When the (10-13) facet of TbNiSiH2 in P63/mmc, no. 194 (spin-restricted) is calculated with r2SCAN, the surface energy is 1.6 J/m².
When the (10-17) surface of Y2SnSb in R-3m is calculated with r2SCAN, the surface energy is 0.9 J/m².
When the (10-10) facet of (NH4)3KSn4F12 in R3, no. 146 is calculated with r2SCAN, the surface energy is 0.1 J/m².
When the (101) facet of LiCuP2N4 in I-4, no. 82 is calculated with r2SCAN (remark: may be polar), the surface energy is 2.0 J/m².
When the (210) facet of cadmium beryllium telluride CdBe3Te4 in Pmn21, no. 31 is calculated with r²SCAN+rVV10, the surface energy is 0.4 J/m².
When the (3-10) surface of Hf2Zr4SiBr12 in P-1 is calculated with r²SCAN+rVV10, the surface energy is 0.3 J/m².
When the (103) facet of Sr-Pd-Bi compound SrPd2Bi2 in P4/nmm, no. 129 is calculated with r2SCAN, the surface energy is 0.6 J/m².
We ran r2SCAN on the (21-1) facet of Be3GePN5 in C2, no. 5 (remark: may be polar) and found that its surface energy is 2.5 J/m².
When the (321) surface of La3Cu3Sn2Se2 in I213 is calculated with r2SCAN (remark: may be polar), the surface energy is 0.9 J/m².
When the (112) surface of Na3Ba4CuTe4F4 in P-42m is calculated with r²SCAN+rVV10, the surface energy is 0.5 J/m².
We ran r2SCAN on the (31-4) facet of Cr2GeO5 in C2/c, no. 15 and found that its surface energy is 1.5 J/m².
We ran r2SCAN on the (001) facet of V5B2HS in I4/mcm, no. 140 (alternative termination) and found that its surface energy is 2.0 J/m².
When the (111) facet of cesium oxalate in P21/c, no. 14 is calculated with r²SCAN+rVV10, the surface energy is 0.3 J/m².
We ran r2SCAN on the (21-30) facet of Zr5CN4 in P63/mmc, no. 194 and found that its surface energy is 2.4 J/m².
When the (001) facet of magnesium cadmium phosphide Mg2CdP2 in I-42d, no. 122 is calculated with r2SCAN (remark: may be polar), the surface energy is 0.9 J/m².
When the (111) facet of CaF2-type cobalt disilicide (spin-restricted) is calculated with PBEsol, the surface energy is 1.7 J/m².
When the (100) facet of Lu-Sc-W-Ru compound LuSc2WRu4 in P4/mmm, no. 123 is calculated with r2SCAN, the surface energy is 2.4 J/m².
We ran r²SCAN+rVV10 on the (102) facet of molybdenum trisulfide in P21/m, no. 11 and found that its surface energy is 0.2 J/m².
We ran r²SCAN+rVV10 on the (0001) facet of NaLiTlMgSbSe4 in R3m, no. 160 and found that its surface energy is 0.3 J/m².
We ran r2SCAN on the (10-13) facet of Mo3ON in P-3m1, no. 164 and found that its surface energy is 2.8 J/m².
We ran r²SCAN+rVV10 on the (1-22) facet of ZrGe8Si3Se24 in P1, no. 1 (remark: may be polar) and found that its surface energy is 0.6 J/m².
When the (112) facet of ordered Cd0.8Zn0.2O in I4/m, no. 87 is calculated with r²SCAN+rVV10, the surface energy is 1.3 J/m².
When the (11-1) facet of Bi8In3IrTa3SbO28 in P1, no. 1 is calculated with r2SCAN (remark: may be polar), the surface energy is 0.9 J/m².
When the (100) facet of calcium mercury molybdenum oxide CaHgMo2O8 in I-4, no. 82 is calculated with r2SCAN, the surface energy is 0.8 J/m².
When the (20-1) facet of Ir-Ga compound Ir2Ga in P2/m, no. 10 is calculated with r2SCAN, the surface energy is 1.8 J/m².
When the (3-14) facet of Li3Mg2Zn7In3Se2S13 in P1, no. 1 is calculated with r2SCAN, the surface energy is 0.6 J/m².
We ran r2SCAN on the (100) facet of Ti-Mn-Co compound TiMnCo in Imma, no. 74 and found that its surface energy is 2.4 J/m².
We ran r2SCAN on the (100) facet of Ti3WC3N in Pm-3m, no. 221 and found that its surface energy is 1.5 J/m².
When the (103) surface of NbAs in I41md is calculated with r²SCAN+rVV10, the surface energy is 2.2 J/m².
When the (001) facet of zirconium niobium manganese germanide Zr3Nb2MnGe3 in Pmmn, no. 59 is calculated with r2SCAN, the surface energy is 1.8 J/m².
We ran r2SCAN on the (211) facet of FeB-type hafnium monosilicide in Pnma, no. 62 and found that its surface energy is 1.9 J/m².
We ran r2SCAN on the (01-12) facet of InPF6 in R-3, no. 148 (remark: perhaps lowered by a distortion) and found that its surface energy is 0.1 J/m².